Simulation summary

* monoclinic Ga₂O₃, Sn-Li pair (Sn_Ga–Li_Ga), charge +1, spin 1, on the Ga site with 4 O at a mean 1.84 Å and the Ga site with 6 O at a mean 2.00 Å, about Cs symmetry, nucleus: O with 3 Ga at 1.85 to 1.96 Å, 2.51 Å from the atom with the most spin, mean of 2 alike: HSE oxygen-17 hyperfine interaction tensor eigenvalue closest to zero -4.97 MHz, oxygen-17 hyperfine interaction tensor eigenvalue with the middle absolute value -5.09 MHz, oxygen-17 hyperfine interaction tensor eigenvalue farthest from zero -35.5 MHz, core correction A1c to the ¹⁷O Fermi-contact hyperfine coupling 8.54 MHz
* Ni₂Al₃ (space group P3̄m1, no. 164), isolated [101̄0] nanowire with a diameter of 0.61 nm, made, longitudinal transport at 300 K, one 15-atom Al₉Ni₆ unit per period: RPBE on rescaled r2SCAN geometries (remark: not checked against measurements; very sensitive to the Fermi level) Sharvin conductance 2.17 G₀, ballistic conductance per unit area 0.556 ×10¹⁵ S/m², per-area ballistic conductance ratio (G/A)/(G/A)_bulk 0.951, ratio of electrical conductivity to that of the bulk for a common constant relaxation time 0.782
* otherwise clean GaN(101̄0) at ε∥ = −1.5%, reaction CH3* + H* → CH4(g) (recombinative desorption) at two bonded surface atoms (Ga-CH3 and N-H), periodic surface cell, 1.28 nm²: r2SCAN+rVV10 (remark: not checked against measurements) reaction energy ΔEr to the isolated products 1.70 eV, reaction energy to the adsorbed products, before desorption 1.42 eV, energy required to desorb the gaseous product 0.27 eV
* amorphous In-Zn mixed oxide with a molar In-to-Zn ratio of 1:1, O atom (bonded to 3 In and 2 Zn; 3.33 Å from the defect) at an O vacancy holding two H (charge 0; as two H on metals; the missing O was bonded to 3 In; nearest metals In at 1.9 Å, In at 2.3 Å, In at 2.4 Å, Zn at 3.2 Å and Zn at 3.3 Å): r²SCAN (remark: such values missed their lab check; a learned potential made the glass; includes a lasting rearrangement of the glass; the sign means little, as η is near 1) ¹⁷O quadrupole coupling constant (C_Q) 0.73 MHz, asymmetry parameter of the nuclear quadrupole interaction 0.92
* Ge (space group Fd3̄m, no. 227), Pd interstitial at the perfect screw dislocation, Burgers vector 1/2⟨110⟩, line along ⟨110⟩, core structure: glide set, reconstructed with a double period, one defect per 16.1 Å of line: r²SCAN dNN(Pd) at the dislocation core, q = 0 2.42 Å, Löwdin charge on Pd at the dislocation core in charge state 0 0.33 e, lowest-energy site to core center distance (q = 0) 0.8 Å, excess Voronoi cell volume in the defect-free core at its preferred segregation site (charge state 0) 5.4 %
* ZrSi₂ (space group Cmcm, no. 63), Co interstitial migration, c < a < b setting: optB86b-vdW on r2SCAN geometries (remark: not checked against measurements) migration energy along [001] 3.60 eV, upper bound on Em for in-plane migration in (010) 3.64 eV, upper bound on the migration barrier for three-dimensional diffusion 4.68 eV, solution energy at the highest saddle point, relative to bulk Co 2.31 eV
* ligand redistribution ScBr₃(g) + SiH₂I₂(g) → ScBr₂I(g) + SiH₂BrI(g): ωB97M-V//ωB97X-D3(BJ) (remark: not checked against measurements) heat of reaction ΔH at 298 K 2.5 kJ mol⁻¹, free enthalpy of reaction ΔrG at 100 °C and 1 bar -2.8 kJ mol⁻¹, free enthalpy of reaction ΔrG at 200 °C and 1 bar -4.2 kJ mol⁻¹, free enthalpy of reaction ΔrG at 300 °C and 1 bar -5.6 kJ mol⁻¹, free enthalpy of reaction ΔrG at 400 °C and 1 bar -7.1 kJ mol⁻¹
* ZrSiO₄ (space group I4₁/amd, no. 141), P-N pair (P_Si–N_O), charge state 0: r²SCAN net Bader charge of one oxygen atom located 4.8 Å from the centre of the defect -1.49 e